Calculated properties

Formula & Symmetry & Case & Theory & Result \\
\hline
GaAlN$_{2}$ (gallium aluminum nitride) & Pmmn, #59 & - & DFT-PBEsol & volume per atom 8.9 Å3/atom \\
Hf2MnPd & Fm-3m & - & vdW-DF-cx & density of states within about 0.2 eV of the Fermi energy 0.840 states/eV per atom; ⟨v$_{F}$⟩ 3.673 10⁵ m/s \\
Ti$_{4}$GeC$_{2}$P & P$\bar{6}$m2, #187 & - & DFT-PBEsol & bulk modulus B$_{0}$ 180 GPa \\
Ba$_{3}$SrO$_{4}$ (barium strontium oxide) & Pm$\bar{3}$m, #221 & +3% shear strain between [110] and [001] & DFT (r2SCAN) & calculated band gap 2.50 eV \\
Ir$_{3}$Mg intermetallic & Cmmm, #65 & - & PET-MAD-S 1.6 (machine-learned potential) & Hill-averaged shear modulus G$_{H}$ 127.9 GPa; polycrystalline Young's modulus (Hill) 325.4 GPa; polycrystalline Poisson's ratio ν (Hill average) 0.272; v$_{L}$ (polycrystal) 4.857 km s⁻¹; transverse acoustic velocity v$_{T}$ in polycrystalline form 2.718 km s⁻¹; θ$_{D}$^el 370.2 K \\
Sc$_{2}$InAlN$_{4}$ (scandium indium aluminum nitride) & P2/m, #10 & - & DFT (r2SCAN) & calculated band gap 1.81 eV \\
PbSn$_{2}$SSe$_{2}$ & P$\bar{3}$m1, #164 & - & PET-MAD-S 1.6 (machine-learned potential) & volume per atom 27.2 Å3/atom \\
CsKS (cesium potassium sulfide) & R$\bar{3}$m, #166 & - & hybrid DFT (HSE06) & calculated smallest direct gap 3.248 eV \\